First-principles data

Compound; Symmetry; System; Theory; Energy of substitution [eV]
ordered In0.2Al0.8Sb; Cm; tin on the aluminum site (site 3 of 4), substitution level 1/12; PET-OMat-S (machine-learned potential); 0.62